[r²SCAN] KRuIO6 (P312): magnitude of C_Q(Ru) = 163 MHz, max. NQR freq. (Ru) = 49.0 MHz, principal component of the electric field gradient at the iodine site = 7.21 ×10²¹ V/m², quadrupole asymmetry parameter for iodine = 0.00, magnitude of C_Q(I) = 120 MHz, max. NQR freq. (I) = 36.0 MHz
[r²SCAN] MgAu2Ga (P63/mmc): magnitude of C_Q(Ga) = 51.2 MHz, max. NQR freq. (Ga) = 25.6 MHz
[r²SCAN] Ac2In(SH)S4 (Cmc21): magnitude of C_Q(H) = 0.150 MHz, max. NQR freq. (H) = 0.113 MHz
[r²SCAN+rVV10] NaBr·H2O (Pmma): magnitude of C_Q(O) = 8.83 MHz, max. NQR freq. (O) = 2.42 MHz, principal component of the electric field gradient at the hydrogen site = 3.80 ×10²¹ V/m², quadrupole asymmetry parameter for hydrogen = 0.13, magnitude of C_Q(H) = 0.263 MHz, max. NQR freq. (H) = 0.205 MHz